Crystal  Space group  Functional  Result  experiment
chalcopyrite lithium aluminum telluride  -  r2SCAN+rVV10  mass density 4.03 g/cc; cohesive energy of the solid 3.41 eV atom⁻¹  -
tetragonal LiTi$_2$Ir$_3$  P4/mmm  r2SCAN  mass density 13.48 g/cc; formation energy with respect to competing phases -9 meV atom⁻¹; cohesive energy of the solid 6.21 eV atom⁻¹; electronic density of states at the Fermi level N(E$_F$) 0.30 per eV per atom  -
orthorhombic Zr$_3$Co$_2$Ge$_3$  Cmcm  r2SCAN  mass density 7.71 g/cc; formation energy with respect to competing phases 26 meV atom⁻¹; cohesive energy of the solid 5.47 eV atom⁻¹; electronic density of states at the Fermi level N(E$_F$) 0.58 per eV per atom  -
rhombohedral PbAu$_3$O$_6$  R$\bar{3}$  r2SCAN  mass density 8.97 g/cc; formation energy with respect to competing phases 179 meV atom⁻¹; cohesive energy of the solid 3.29 eV atom⁻¹; electronic density of states at the Fermi level N(E$_F$) 0.23 per eV per atom  -
NiCoV4O12  C2  r2SCAN+U  mass density 3.58 g/cc; formation energy with respect to competing phases -1 meV atom⁻¹  -
orthorhombic Ca$_7$TiN$_6$  Ibam  r2SCAN  mass density 2.99 g/cc; formation energy with respect to competing phases 27 meV atom⁻¹; cohesive energy of the solid 4.61 eV atom⁻¹  -
monoclinic Sb$_2$AsTe$_2$  C2/m  r2SCAN+D4  mass density 6.18 g/cc; formation energy with respect to competing phases 35 meV atom⁻¹; electronic density of states at the Fermi level N(E$_F$) 0.11 per eV per atom  -
orthorhombic Mg$_2$SnGeN$_4$  Pmn2$_1$  r2SCAN  mass density 4.82 g/cc; formation energy with respect to competing phases 19 meV atom⁻¹; cohesive energy of the solid 4.31 eV atom⁻¹  -
orthorhombic La$_3$Ni$_3$Si$_7$  Amm2  r2SCAN  mass density 5.75 g/cc; formation energy with respect to competing phases -3 meV atom⁻¹; cohesive energy of the solid 5.27 eV atom⁻¹; electronic density of states at the Fermi level N(E$_F$) 0.29 per eV per atom  -
chalcopyrite zinc germanium phosphide  -  r2SCAN+rVV10  mass density 4.21 g/cc; formation energy with respect to competing phases -44 meV atom⁻¹; cohesive energy of the solid 3.49 eV atom⁻¹  density 4.17 g/cm³ (chalcopyrite)
monoclinic Fe$_7$Al$_3$  C2/m  r2SCAN  mass density 6.36 g/cc; formation energy with respect to competing phases 36 meV atom⁻¹; cohesive energy of the solid 4.52 eV atom⁻¹; electronic density of states at the Fermi level N(E$_F$) 0.41 per eV per atom  -
Fe4Co8GaSi3  R-3m  r2SCAN  mass density 7.96 g/cc; formation energy with respect to competing phases -3 meV atom⁻¹; cohesive energy of the solid 4.97 eV atom⁻¹; electronic density of states at the Fermi level N(E$_F$) 0.15 per eV per atom  -